Computed values

Q: What does PBEsol give for Rh3CuGa4 (I4/mmm, No. 139)?
A: The c33 is 208.9 GPa, the c44 is 79.58 GPa, the VRH Poisson's ratio is 0.346, the longitudinal wave speed cL in a polycrystal is 5.081 km s⁻¹, the transverse wave speed cT in a polycrystalline solid is 2.463 km s⁻¹ and the Debye temperature ΘD from the average sound velocity is 346.3 K.

Q: What does r²SCAN give for Cr substituting for Sc (site 3 of 3) in B-type Sc2O3 (C2/m) (1 in 12)?
A: The total spin magnetic moment of the cell is 3 μB and the largest local magnetic moment (spin contribution) is 2.548 μB.

Q: What does PBEsol give for the (311) surface plane of CrRh3 (Pm-3m, No. 221) (4.5 Å thin film) (remark: doubtful)?
A: The net magnetic moment μ is 0.12 μB per atom.

Q: What does HSE06 give for a Cs dopant on a Ba site (Cs_Ba) in BaCuN (P42/mmc, No. 131) (substitution level 1/8)?
A: The calculated ε(lowest unoccupied) − ε(highest occupied) is 0.000 eV.

Task: estimate the SCAN+rVV10 result for an ultrathin sheet of Sn4PtS3Se7 (Cm, No. 8) (number of layers: 2) (remark: doubtful).
Answer: ionization potential (IP) 6.27 eV

Q: What does r²SCAN+D3(BJ) give for a W dopant on a Si site (W_Si) in wurtzite-stannite MgCu2SiSe4 (substitution level 1/4)?
A: The total spin magnetic moment of the cell is 2 μB and the largest local magnetic moment (spin contribution) is 1.243 μB.

Task: estimate the HSE06 result for Cr4InAlC2 (P-6m2, No. 187) (remark: doubtful: it includes the strain energy of another functional's geometry).
Answer: E_form 0.46 eV per atom

Q: What does r²SCAN+SOC give for the (101) surface plane of Ru2CuAl3 (P4/mmm, No. 123) (11.4 Å thin film)?
A: The calculated band gap is 0.00 eV.

Task: estimate the r²SCAN result for TaRu3IrCo3 (P-4m2, No. 115).
Answer: density of states N(E) averaged over approximately EF ± 0.4 eV 1.101 states/eV per atom

Q: What does PBEsol give for the (11-20) surface plane of CaAuAs (P63mc, No. 186) (4.4 Å thin film)?
A: The surface energy per unit area is 0.93 J/m^2.

Q: What does r²SCAN give for the (100) surface plane of RbCl3 (P-1, No. 2) (5.5 Å thin film)?
A: The E_vac − E_CBM is 4.34 eV.

Task: estimate the PBEsol result for MnAgIn2S4 (I-42m).
Answer: volume per atom 23.5 Å^3/atom

Q: What does rev-vdW-DF2 give for Hf2ZrC2N (P-3m1, No. 164)?
A: The density of states N(E) averaged over approximately EF ± 0.4 eV is 0.160 states/eV per atom.

Task: estimate the r²SCAN result for the (10-10) surface plane of Zr2N (P-3m1, No. 164) (14.1 Å thin film).
Answer: surface energy per unit area 2.40 J/m^2

Task: estimate the r²SCAN result for the (10-11) surface plane of VCo6Ge6 (P6/mmm, No. 191) (3.7 Å thin film).
Answer: net magnetic moment μ 0.76 μB per atom

Task: estimate the PBEsol+DMFT result for a Nb dopant on a Ta site (Nb_Ta) (site 2 of 2) in SrTa4O11 (P6322, No. 182) (substitution level 1/8).
Answer: maximum long-time d-shell magnetic moment in the paramagnetic phase 0.000 μB and max. d-shell μ_inst 1.349 μB

Q: What does EAM (force field) give for Ag5Pd3Al (Imm2, No. 44)?
A: The transverse wave speed cT in a polycrystalline solid is 1.923 km s⁻¹ and the Debye temperature ΘD from the average sound velocity is 255.8 K.

Task: estimate the WC result for a (110) film of PtHg (about 8 Å thick).
Answer: density of states N(E) averaged over approximately EF ± 0.2 eV 0.346 states/eV per atom

Q: What does HSE06 give for Pt2Fe3Si2 (C2/m, No. 12) (remark: doubtful: it relaxed to a cell whose proportions differ from the given one's by over 8%)?
A: The E_form is -0.44 eV per atom.

Q: What does optB88-vdW give for Li substituting for Pt in L12 Pt3Ag (Pm-3m) (1 in 24)?
A: The density of states N(E) averaged over approximately EF ± 0.4 eV is 0.872 states/eV per atom.

Task: estimate the SCAN+rVV10 result for a neutral In monovacancy (V_In) in a sheet of InSiTe3 (calculated in a cell of 30 atoms) (remark: doubtful).
Answer: total spin magnetic moment of the cell 3 μB

Task: estimate the r²SCAN result for a Bi dopant on a Se site (Bi_Se) in a sheet of Ga2SeS (substitution level 1/8).
Answer: total spin magnetic moment of the cell 1 μB and largest local magnetic moment (spin contribution) 0.248 μB

Q: What does HSE06 give for the (11-20) surface plane of La3P2 (R-3m, No. 166) (6.2 Å thin film)?
A: The calculated band gap is 0.00 eV.

Q: What does r²SCAN give for Mn3Fe2Co (Cmm2) (remark: doubtful: it relaxed to a cell whose proportions differ from the given one's by over 8%)?
A: The density of states N(E) averaged over approximately EF ± 0.2 eV is 0.753 states/eV per atom, the spin polarization P close to the Fermi level is -60.96 % and the largest local magnetic moment (spin contribution) is 3.723 μB.

Q: What does HSE03 give for Ti4CoAl3 (Cm, No. 8)?
A: The calculated band gap is 0.00 eV.

Task: estimate the r²SCAN result for a Te dopant on a P site (Te_P) in Ta4CoP (P4/mcc, No. 124) (substitution level 1/4).
Answer: density of states N(E) averaged over approximately EF ± 0.4 eV 0.625 states/eV per atom

Task: estimate the r²SCAN-L result for neutral antisite Ta on the Pd sublattice (Ta_Pd) in Ta2Pd (Fmmm, No. 69) (Ta-rich case, periodic cell with 27 atoms) (remark: doubtful: it includes the strain energy of another functional's geometry).
Answer: ΔEf 1.12 eV

Task: estimate the r²SCAN result for a film with its surfaces parallel to the (110) planes of Sc3GaO (thickness ≈ 13 Å, indices referred to the ordered cell, Y substituted for the outermost Sc).
Answer: density of states N(E) averaged over approximately EF ± 0.2 eV 0.717 states/eV per atom

Q: What does GAM give for Sc2TiZn3 (P4/mmm, No. 123)?
A: The calculated band gap is 0.00 eV.

Task: estimate the r²SCAN result for Ag6Cu (I4/mmm, No. 139).
Answer: lattice parameter a 2.892 Å and c lattice constant 27.54 Å

Q: What does r²SCAN give for an Ir dopant on a Co site (Ir_Co) (3-fold site) in Rb5Co2O4 (P-1, No. 2) (substitution level 1/8) (remark: doubtful)?
A: The ΔE_sub is 1.73 eV.

Task: estimate the r²SCAN result for neutral antisite Si on the Pd sublattice (Si_Pd) (5-fold site) in Sc2IrPd3Si4 (P-4m2, No. 115) (calculated in a cell of 40 atoms).
Answer: density of states N(E) averaged over approximately EF ± 0.4 eV 0.375 states/eV per atom